Sn$_{2}$Se$_{3}$ (tin sesquiselenide) [R$\bar{3}$m], two-dimensional crystal, 1-layer-thick film
functional: HISS
computed band gap: 0.0 eV

PdCuZn$_{2}$ [P4/mmm], neutral Cu$_{Zn}$, 32-atom simulation cell, with respect to the elemental phases
functional: HSE06
remark: doubtful: it includes the strain energy of another functional's geometry
formation energy: 0.3 eV